DFT results

crystal; system; theory; remark; reaction energy ΔE_r per molecule inserted into the monolayer (from 3.94 to 4.51 molecules/nm², negative if downhill) [eV]
clean Cu(100) single-crystal surface; ordered monolayer of the amine C18H39N (R-NH2 → RNH2*, R = octadecyl); BEEF-vdW on rev-vdW-DF2 geometries; "not checked against measurements; a small difference, which magnifies errors"; -1.7